r2SCAN ΔSCF on r2SCAN+rVV10 geometries run on hydroxyl-covered m-HfO2(-111) with terminal OH at 2.3/nm², bridging OH at 2.3/nm² and H2O at 2.3/nm², surface Hf atom (bonded to 7 O, and to O of the adsorbate; 2.3 Å below the adsorbate-free surface's top heavy atom) beside adsorbed atomic O, adsorbed at a surface density of 0.76 × 10¹⁴ per cm² (remark: its lab check passed, but had no case like this; its calibration, in a metal, may not carry over; less sure for a transition metal in a compound) finished: binding energy E_b of the hafnium 4f7/2 level with respect to the vacuum level of the surface without adsorbates (calibrated to one measured line) = 21.14 eV